First-principles data

Q: What does r2SCAN+rVV10 give for a surface Ru atom (bonded to 9 Ru, and to N of the adsorbate; 0.1 Å above the adsorbate-free surface's top heavy atom; one of 3 alike) beside intact adsorbed SiH(NMe2)3 on clean Ru(0001) surface (coverage 0.99 per nm²) (remark: at best metastable, as a reacted form is lower)?
A: The shortest bond length Ru-Ru is 2.63 Å, the longest bond length Ru-Ru is 2.79 Å and the bond length Ru-N (to the adsorbate) is 2.23 Å.